Computed values

## Y<sub>2</sub>GeI<sub>2</sub> (space group R-3m, #166), sheet, 1 layer
MACE-MPA-0+D3(BJ) (machine-learned potential) results
cleavage energy: 0.3 J m-2

## GaBAl<sub>2</sub>N<sub>4</sub> (space group Pm, #6)
r2SCAN meta-GGA results
remark: doubtful: it includes the strain energy of another functional's geometry
E<sub>form</sub>: -1.1 eV atom⁻¹

## B<sub>2</sub>O<sub>3</sub> (space group R-3c, #167), sheet, 4 layers
r2SCAN+rVV10 results
cleavage energy: 0.3 J m-2

## SnPb<sub>3</sub>O<sub>4</sub> (space group I4mm, #107), sheet, 2 layers
r2SCAN+rVV10 results
cleavage energy: 0.5 J m-2